Task: estimate the r2SCAN result for Na3Sc2PaS6 [C2/m].
Answer: average Bader charge of Na 0.86 e, average Bader charge of Sc 1.80 e, average Bader charge of Pa 2.15 e and average Bader charge of S -1.39 e

Task: estimate the r2SCAN result for Zr₂Ti₃Co₄ intermetallic [#14].
Answer: average Bader charge of Zr 1.42 e, average Bader charge of Ti 1.14 e and average Bader charge of Co -1.57 e